Computed values

| Crystal | Symmetry | Case | Theory | Result |
|---|---|---|---|---|
| Ni7P2SiSn2 | I4/mmm, tetragonal | - | r²SCAN | Im ε_inter at ħω = 3 eV 11; Im ε_inter at ħω = 5 eV 7.0 |
| NiIr intermetallic | Pmma, orthorhombic | 193Ir Mössbauer effect | r²SCAN | Ir isomer shift relative to Ir metal 0.54 mm/s |